Compound; Case; Theory; Remark; Result
antiparallel bilayer of MoS2 midway between AbA BaB and AbA CbC stacking; stacking notation starts at the bottom, capitals mark anions; RPA@PBEsol on r2SCAN+rVV10 geometries; "not checked against measurements; sensitive to the layer spacing, which this method didn't relax"; energy relative to AbA BaB stacking 18.56 meV per unit cell
gas-phase reaction BCl2(dmae) → BCl2 + dmae; dmae: 2-dimethylaminoethoxo; a collision-limit estimate on PBE0-D3(BJ); not checked against measurements; "log10 of an upper bound on the high-pressure rate constant in s⁻¹ (200 °C) -43.6; log10 of an upper bound on the high-pressure rate constant in s⁻¹ (300 °C) -32.3; log10 of an upper bound on the high-pressure rate constant in s⁻¹ (400 °C) -24.4"